First-principles data

Within DFT-HSE06, Ir<sub>2</sub>FeSi (Cmcm) is found to have a computed bandgap energy of 0.0 eV.
Within DFT-r2SCAN, PaC<sub>2</sub> (I4/mmm) is found to have an ε′(633 nm) of 0.99 and an ε<sub>2</sub> at 633 nm of 11.